Sc4Ag2ZnAl (R-3m), neutral Ag vacancy, 32-atom cell by HSE -> average DOS within approximately ±0.4 eV of the Fermi level 0.553 states/eV per atom
Ti2Pt (I4/mmm) by EAM (force field) (remark: without LO-TO splitting) -> highest Γ-point phonon frequency 262 1/cm
K3CuC4N4 (R3c), neutral K_i center, vs. pure elements, 48 atoms/cell by GGA-PBEsol -> formation enthalpy 1.47 eV
wurtzite-stannite MgCu2SiS4, Re_Cu center, 1 out of 8 by r2SCANh (remark: doubtful: differences from other cells or methods may come from unequal k-meshes, smearings or other settings) -> maximum local spin moment 1.310 Bohr magnetons
(11-20)-oriented BaAuGe surface (P-6m2), 6.7 Å thick by LDA (remark: doubtful: it includes the strain energy of another functional's geometry) -> surface energy per unit area 0.99 J m⁻²
wurtz-kesterite Li2CoSnS4, Ni_Li center (site 2 of 2), 1 out of 8 by HSE -> substitutional energy 1.62 eV
D019 Ti3Sn (P63/mmc), Pb substituting for Sn, 25% Pb by HSE -> average DOS within approximately ±0.4 eV of the Fermi level 0.780 states/eV per atom
(001)-oriented IrCo surface (I41/amd), 7.4 Å thick by GGA-PBEsol -> average distance from each atom to its closest neighbor 2.520 Å, slab thickness between the outermost nuclei 5.448 Å, shortest interatomic distance 2.512 Å
(100)-oriented W3Al8 surface (C2/m), 8.9 Å thick by HSE03 -> average DOS within approximately ±0.2 eV of the Fermi level 0.469 states/eV per atom
Hf5Fe2Au (I4/mcm), neutral V_Fe center, 32-atom supercell by r2SCAN+rVV10 -> average DOS within approximately ±0.4 eV of the Fermi level 0.842 states/eV per atom
magnesium boronitride (Mg3BN3) (P63/mmc), Ge_B center, 25% Ge substitution by r²SCAN -> calculated HOMO-LUMO gap 0.000 eV
(100)-oriented Fe8Pt surface (I4/mmm), 8.6 Å thick by PBEsol+DMFT -> calculated band gap 0.00 eV